Computed values

According to r2SCAN, Ga3BO6 [Pna21] has a ρ of 5.50 g cm⁻³, a formation energy with respect to competing phases of 93 meV/atom and a cohesion energy of 5.30 eV per atom.

According to r2SCAN+rVV10, NbS2Br2 [P-1, no. 2] has a hole effective mass in the heaviest direction of 10.22 m0, a splitting between the top two valence bands at the VBM of 1.12 eV, a smallest splitting between the lowest and next conduction bands near the conduction band minimum of 0.44 eV, a smallest separation ΔE_min to the next band for near-edge hole states of 0.74 eV and an average in-plane hole effective mass of 4.88 m0.

According to r2SCAN, Ba3MgGeN4 [Pnna, no. 52] has a ρ of 5.63 g cm⁻³, a formation energy with respect to competing phases of -31 meV/atom and a cohesion energy of 4.20 eV per atom.

At the r2SCAN+rVV10 level, Sr2MgO2Cl2 [I4/mmm] (remark: or more) shows a hole effective mass in the heaviest direction of 50 m0.

At the HSE06 level, Li2SeI6 [C2/m, no. 12] shows a theoretical band gap of 1.63 eV.

At the r2SCAN level, BaPd2H3 [Cmmm] shows an average volume per atom of 15.3 Å3/atom.

At the PBE level, La2ZnSb4 [P-4m2, no. 115] shows a signed spin polarisation of the current (majority +, minority −) of 0.0 % and a plasma frequency anisotropy (ωp,max − ωp,min) of 3.24 eV.

At the r2SCAN level, CeBeB [P-62m, no. 189] shows a formation enthalpy of 0.07 eV per atom.

At the r2SCAN+rVV10 level, GaSiS [R-3m, no. 166] shows an electron effective mass m* of 0.21 m0.

According to r2SCAN+rVV10, Ta3Te2 [I4/mmm, no. 139] has an exfoliation energy (E_exf) of 29.8 meV/Å².

According to HSE06, ordered BiBr1.5Cl1.5 [P-3, no. 147] has a theoretical band gap of 4.03 eV.

According to r2SCAN+rVV10, CsAgTe [Cmce, no. 64] has a ρ of 5.29 g cm⁻³ and a cohesion energy of 2.88 eV per atom.